First-principles data

AMSET without the carriers' screening of phonons (r2SCAN's bands fitted to HSE06's, with spin-orbit coupling) predicts that Al2S3 [#167] has an AMSET-calculated hole mobility μ_h at 600 K of 9 cm²/Vs, a (S²σ)_max for hole doping (AMSET, T = 600 K) of 11.9 μW/(cm K²), a Seebeck coefficient calculated with AMSET at 600 K and a hole concentration of 10¹⁹ cm⁻³ of 472 μV/K, a p-type zT_max at 600 K for an assumed κ_lat of 0.51, an AMSET-calculated p-type mobility at 600 K along the axis with the second-highest mobility of 9 cm²/Vs and an inverse hole lifetime due to polar phonons in the impurity-free crystal at 600 K of 182.5 per ps.

AMSET without the carriers' screening of phonons (r2SCAN's bands fitted to HSE06's, with spin-orbit coupling) gives CuPt-ordered Ga0.5Al0.5As an AMSET-calculated hole mobility μ_h at 600 K of 87 cm²/Vs, a (S²σ)_max for hole doping (AMSET, T = 600 K) of 31.2 μW/(cm K²), a Seebeck coefficient calculated with AMSET at 600 K and a hole concentration of 10¹⁹ cm⁻³ of 375 μV/K, a p-type zT_max at 600 K for an assumed κ_lat of 0.97, an AMSET-calculated p-type mobility at 600 K along the axis with the second-highest mobility of 94 cm²/Vs and an inverse hole lifetime due to polar phonons in the impurity-free crystal at 600 K of 34.9 per ps.